Calculated properties

Compound, Space group, System, Method, Remark, Energy relative to the CsCl type structure [meV/atom]
Br1 Cs1, #194, starting from the P63/mmc structure, WC, doubtful: it includes the strain energy of another functional's geometry, 7.91